First-principles data

wurtzite CdS, neutral vacancy on the S sublattice (VS), 36-atom cell, Cd-rich growth conditions by DFT-PBEsol -> defect formation enthalpy ΔHf 1.51 eV
InGa3TeSe3 (P3m1), neutral Ga vacancy (next to 1 Ga and 3 Se), under -0.75% of biaxial strain in the (0001) plane (on the ordered crystal's own axes), 32-atom cell, from the pure elements by DFT (LDA) (remark: doubtful: it includes the strain energy of another functional's geometry) -> defect formation enthalpy ΔHf 1.39 eV
tetragonal BiO2Y2 (I4/mmm), neutral vacancy on the O sublattice (VO), supercell size: 25 atoms, reference: pure elements by r2SCAN+D3(BJ)-ATM (remark: doubtful: it includes the strain energy of another functional's geometry) -> defect formation enthalpy ΔHf 6.65 eV
4H-GaSe, neutral vacancy on the Ga sublattice (VGa) (site 3 of 4), 48-atom cell, Ga-rich growth conditions by PBE+D3(BJ) -> defect formation enthalpy ΔHf 2.58 eV
monoclinic Co2GeSi (P21), neutral vacancy on the Co sublattice (VCo) (next to 6 Co, 3 Ge and 4 Si), supercell size: 32 atoms, reference: pure elements by DFT-PBE (remark: doubtful: it includes the strain energy of another functional's geometry) -> defect formation enthalpy ΔHf 0.96 eV
GeO3Zn ilmenite, neutral vacancy on the Zn sublattice (VZn), supercell size: 40 atoms, reference: pure elements by AM05 (remark: doubtful: it includes the strain energy of another functional's geometry) -> defect formation enthalpy ΔHf 6.16 eV
rhombohedral CrCuS2 (R3m), neutral Cr on the Cu site (CrCu), supercell size: 28 atoms, reference: pure elements by PET-OMat-S (machine-learned potential) -> defect formation enthalpy ΔHf 0.58 eV
monoclinic Pd5PtSi3 (Cm), neutral vacancy on the Pd sublattice (VPd) (site 3 of 3), supercell size: 27 atoms, reference: pure elements by PET-OMAD-S (machine-learned potential) -> defect formation enthalpy ΔHf 1.43 eV
tetragonal AgAuF4 (I4/mcm), neutral Ag on the Au site (AgAu), supercell size: 24 atoms, reference: pure elements by vdW-DF-cx (remark: doubtful: it includes the strain energy of another functional's geometry) -> defect formation enthalpy ΔHf -0.44 eV
NiAs-type CuSn (P63/mmc), neutral vacancy on the Sn sublattice (VSn), 32-atom cell, Cu-rich growth conditions by DFT-PBE (remark: doubtful: it includes the strain energy of another functional's geometry) -> defect formation enthalpy ΔHf 1.63 eV
wurtzite GaN (P63mc), neutral F interstitial, 36-atom cell, Ga-rich by SevenNet-0 (machine-learned potential) -> defect formation enthalpy ΔHf 0.38 eV
tetragonal GeSi2 (I-4m2), neutral vacancy on the Si sublattice (VSi) (next to 4 Ge), 30-atom cell, Si-rich growth conditions by PET-OMat-S (machine-learned potential) -> defect formation enthalpy ΔHf 2.72 eV
SnSiGe2 (I-42d), neutral Si vacancy, under -3% of biaxial strain in the (001) plane, 32-atom cell, from the pure elements by DFT-PBE (remark: doubtful: it includes the strain energy of another functional's geometry) -> defect formation enthalpy ΔHf 1.03 eV
tetragonal CuTi (P4/nmm), neutral Ti on the Cu site (TiCu), (001) biaxial strain ε = -1.5%, 32-atom cell, Cu-rich limit by revPBE (remark: doubtful: it includes the strain energy of another functional's geometry) -> defect formation enthalpy ΔHf 1.96 eV
MoAl5 (R-3c), neutral Mo-on-Al antisite (next to 10 Al and 2 Mo), 48-atom cell, Al-rich by DFT (LDA) (remark: doubtful: it includes the strain energy of another functional's geometry) -> defect formation enthalpy ΔHf 2.23 eV
trigonal S2Se2SnZr (P3m1), neutral Sn on the Se site (SnSe) (next to 3 Sn), supercell size: 24 atoms, reference: pure elements by SevenNet-0+D3(BJ) (machine-learned potential) -> defect formation enthalpy ΔHf 0.38 eV
Cd5ZnS6 (P3m1), neutral S vacancy (site 3 of 6), 48-atom cell, from the pure elements by revPBE+D3(BJ) (remark: doubtful: it includes the strain energy of another functional's geometry) -> defect formation enthalpy ΔHf 3.03 eV
tetragonal H2Hf, neutral vacancy on the H sublattice (VH), 24-atom cell, H-rich growth conditions by optB88-vdW (remark: doubtful: it includes the strain energy of another functional's geometry) -> defect formation enthalpy ΔHf 0.78 eV
rhombohedral AsPb2Pd3 (R-3m), neutral vacancy on the As sublattice (VAs), supercell size: 24 atoms, reference: pure elements by r2SCAN+rVV10 -> defect formation enthalpy ΔHf 1.93 eV
monoclinic AlGa3O6 (Cm), neutral vacancy on the O sublattice (VO) (site 5 of 6), supercell size: 30 atoms, reference: pure elements by DFT-PBE (remark: doubtful: it includes the strain energy of another functional's geometry) -> defect formation enthalpy ΔHf 4.28 eV
monoclinic Ge3Si (Cm), neutral vacancy on the Ge sublattice (VGe) (site 6 of 9), 36-atom cell, Ge-rich growth conditions by DFT (r2SCAN) (remark: doubtful: it includes the strain energy of another functional's geometry) -> defect formation enthalpy ΔHf 2.74 eV
hexagonal ClHPb (P63/mmc), neutral interstitial F atom (F_i), supercell size: 24 atoms, reference: pure elements by DFT-PBEsol -> defect formation enthalpy ΔHf -2.49 eV
BP, neutral vacancy on the P sublattice (VP) in a sheet, 32-atom cell, P-rich growth conditions by MACE-MPA-0+D3(BJ) (machine-learned potential) -> defect formation enthalpy ΔHf 5.37 eV
cubic In2LiRu (Fm-3m), neutral vacancy on the Li sublattice (VLi), supercell size: 32 atoms, reference: pure elements by PET-OMat-S (machine-learned potential) -> defect formation enthalpy ΔHf 0.74 eV